DFT results

1. ZrGeTe4 [Cmc2_1]: r²SCAN+rVV10 and r²SCAN elastic constant (C11) 89.7 GPa, elastic constant (C12) 14.3 GPa, elastic constant (C13) 14.0 GPa, elastic constant (C22) 31.1 GPa, elastic constant (C23) 15.0 GPa, elastic constant (C33) 73.5 GPa
2. Mg3Ga2Se6 [R3]: r²SCAN+rVV10 and r²SCAN elastic constant (C15) 0.4 GPa
3. CdZn2S3 [Cc]: DFT (r2SCAN) elastic constant (C46) -10.9 GPa
4. Zn3Al2Te6 [R3]: r²SCAN+rVV10 and r²SCAN elastic constant (C15) -0.3 GPa
5. Zr3Pd4Bi4 [I-42m]: DFT (r2SCAN) elastic constant (C11) 142 GPa, elastic constant (C12) 80.7 GPa, elastic constant (C13) 78.4 GPa, elastic constant (C33) 141 GPa, elastic constant (C44) 42.6 GPa, elastic constant (C66) 49.0 GPa
6. Ga2Te2S [Imm2]: r²SCAN+rVV10 and r²SCAN elastic constant (C44) 21.7 GPa, elastic constant (C55) 23.0 GPa, elastic constant (C66) 10.8 GPa
7. La5GaSe8 [I-4]: r²SCAN+rVV10 and r²SCAN elastic constant (C11) 118 GPa, elastic constant (C12) 31.2 GPa, elastic constant (C13) 36.6 GPa, elastic constant (C33) 124 GPa, elastic constant (C44) 24.8 GPa, elastic constant (C66) 23.0 GPa
8. ordered In0.5Al0.5N [I-42d]: DFT (r2SCAN) elastic constant (C11) 248 GPa, elastic constant (C12) 139 GPa, elastic constant (C13) 141 GPa, elastic constant (C33) 228 GPa, elastic constant (C44) 133 GPa, elastic constant (C66) 125 GPa